compound	space group	case	method	remark	result
ThSb(110) slab	Pm-3m	13.5 Å thick	hybrid DFT (HSE06)	-	computed band gap 0.00 eV
φ-AgIn2	I4/mcm	Y substituting for In, 1 in 16	DFT (PBEsol)	-	substitution energy -1.18 eV
NbW4CrN6	P-6m2	-	PBEsol+DMFT	not the ground state	largest lasting moment of a d shell in the paramagnet 4.283 μB; largest instantaneous moment of a d shell 4.375 μB
FePtNi	-	slab model of the (100) surface, approximately 8 Å thick, indexed in the unit cell of the ordered structure	DFT (r2SCAN)	-	work function 4.96 eV
Ru3CuAl2(11-20) slab	P-3m1	8.4 Å thick	DFT (PBEsol)	-	work function 4.79 eV
MnZn2N3	Cmc21	-	DFT (PBEsol)	not the ground state	density of states within about 0.4 eV of the Fermi level 0.337 states/eV per atom; spin polarisation near the Fermi level -20.83 %; largest spin moment on one atom 1.381 μB
LiVSi2O6 pyroxene(001) slab	-	7.4 Å thick	hybrid DFT (HSE06)	doubtful: it includes the strain energy of another functional's geometry	surface energy 1.52 J/m2
A15 V3Pd	Pm-3n	zinc dopant on a vanadium site, 16.7% Zn substitution	WC	-	density of states within about 0.4 eV of the Fermi level 1.092 states/eV per atom
MgCdSTe	Pmm2	neutral vacant sulfur site, 32-atom cell, μi = μi(pure element)	vdW-DF2	-	formation energy 3.13 eV
Pt4S3Te5	P3m1	I substituting for Te (site 2 of 5), 1 in 20	optB88-vdW	doubtful: it includes the strain energy of another functional's geometry	substitution energy 0.28 eV
Cd2Hg2STe3	Pmm2	phosphorus dopant on a tellurium site (site 1 of 3), on 1 of 12 sublattice sites	r²SCAN+SOC	doubtful: it includes the strain energy of another functional's geometry	substitution energy 1.19 eV
RbK2H2F	I4/mmm	-	MS0	-	hole mass (harmonic mean over directions) 1.621 m_e
Rh4CuZn3	I4/mmm	-	DFT (r2SCAN)	-	lattice constant a 4.206 Å; lattice constant c 11.91 Å
Cd5S2SeTe2	Cm	-	r²SCAN+SOC	-	computed band gap 0.78 eV
Hf2Zr2CN	Cmmm	-	hybrid DFT (HSE06)	-	density of states within about 0.2 eV of the Fermi level 0.372 states/eV per atom
Ca2CuFeO3S	-	slab model of the (100) surface, ca. 8 Å thick, outermost iron exchanged for aluminum	HSE12s	-	largest spin moment on one atom 4.127 μB
HgZn3Se3Te	Pm	S substituting for Se (next to 1 Hg and 3 Zn), 8.33% S	DFT (r2SCAN)	-	computed widest gap near the Fermi level 0.622 eV; computed gap between filled and empty levels 0.622 eV
pyrochlore In2Si2O7	-	cobalt dopant on an indium site, on 1 of 8 sublattice sites	DFT (PBEsol)	-	substitution energy 2.76 eV
BaCoSeSO8	Cm	-	PET-OMat-S (machine-learned potential)	-	transverse speed of sound in a polycrystal 2.264 km/s; elastic Debye temperature 303.6 K
Mg2ZnS2Se	Cmc21	bismuth dopant on a zinc site, on 1 of 8 sublattice sites	DFT (r2SCAN)	-	net spin moment of the cell 1 μB; largest spin moment on one atom 0.313 μB
Mo4S7Te	P3m1	neutral vacant sulfur site (site 3 of 7), 36-atom cell, μi = μi(pure element)	rVV10	-	formation energy 3.15 eV
SrCo2Sb2(101) slab	I4/mmm	8.0 Å thick	HISS	-	density of states within about 0.2 eV of the Fermi level 0.348 states/eV per atom; spin polarisation near the Fermi level 50.82 %; largest spin moment on one atom 1.806 μB
Si6Ge5Sn	P-4m2	antimony dopant on a germanium site (site 3 of 3), on 1 of 20 sublattice sites	DFT (r2SCAN)	-	computed widest gap near the Fermi level 0.366 eV; computed gap between filled and empty levels 0.000 eV
Fe3In4	C2/m	-	PET-OMat-S (machine-learned potential)	-	bulk modulus 77 GPa
Ta4PtNi(101) slab	P4/mcc	3.9 Å thick	hybrid DFT (HSE06)	-	computed band gap 0.00 eV
MoSTe	-	two-dimensional (2D) nanosheet	DFT (PBEsol)	-	ionization energy 5.17 eV
Ag3Cu2Al3	P3m1	-	DFT (LDA)	-	density of states within about 0.2 eV of the Fermi level 0.317 states/eV per atom
V5Sn	Cmmm	-	hybrid DFT (HSE06)	-	computed band gap 0.00 eV
HfTiGe	P31m	neutral vacant germanium site (next to 3 Hf and 6 Ti), 27-atom cell, μi = μi(pure element)	PET-MAD-S 1.6 (machine-learned potential)	-	formation energy 2.89 eV
Cs2NiBrCl5	I4mm	I substituting for Cl (site 1 of 2), 20% I	DFT (LDA)	-	median energy of the optical transitions 1.721 eV
zinc-blende InP	F-43m	tantalum dopant on an indium site, on 1 of 16 sublattice sites	DFT (LDA)	-	net spin moment of the cell 1.926 μB; largest spin moment on one atom 0.869 μB
stannite Cu2CdSnSe4	I-42m	Na substituting for Cu, 1 in 8	DFT (r2SCAN)	-	lattice constant a 5.894 Å; lattice constant c 11.59 Å; mean distance from the doped site to its 4 nearest neighbours 2.710 Å; change in volume per atom 2.474 %